According to HSE06 on r2SCAN+rVV10 geometries, ZB Al0.67Sc0.33N:Zn (Zn on 18.8% of cation sites, compensating V_N on 6.25% of N sites) (fully relaxed, single Al23Sc16Zn9N45 SQS) (remark: not checked against measurements) has a VBM relative to wurtzite, aligned at the anions of -0.12 eV and a ΔEc relative to wurtzite (anion-aligned) of -0.10 eV.